## PaGeTe [I4/mmm]
r²SCAN results
theoretical band gap: 0.00 eV